First-principles data

C5H5 adsorbed on the Al/Co-terminated CoAl(110) surface, cell cross-section 1.6 nm^2
functional: optB88-vdW//rev-vdW-DF2
remark: not checked against measurements
adsorbate formation energy averaged over the layer, 0.6 nm⁻², with chemical potentials set by CH₄(g) and H₂(g): 4.72 eV
adsorbate formation energy averaged over the layer, 1.3 nm⁻², with chemical potentials set by CH₄(g) and H₂(g): 4.72 eV
adsorbate formation energy averaged over the layer, 1.9 nm⁻², with chemical potentials set by CH₄(g) and H₂(g): 4.74 eV
adsorbate formation energy averaged over the layer, 2.5 nm⁻², with chemical potentials set by CH₄(g) and H₂(g): 4.74 eV
adsorbate formation energy averaged over the layer, 3.1 nm⁻², with chemical potentials set by CH₄(g) and H₂(g): 4.96 eV
adsorbate formation energy averaged over the layer, 4.4 nm⁻², with chemical potentials set by CH₄(g) and H₂(g): 5.12 eV

adlayer of atomic Ru on Ru/Si-terminated CsCl-type RuSi(110), cell cross-section 0.97 nm^2
functional: RPBE//rev-vdW-DF2
remark: not checked against measurements; lies above a mixture of thinner and denser layers in rev-vdW-DF2; the program warned about an electronic state
average formation energy per adsorbate with respect to solid Ru, 8.2 adsorbates/nm²: 1.02 eV
average formation energy per adsorbate with respect to solid Ru, 14.4 adsorbates/nm²: 0.74 eV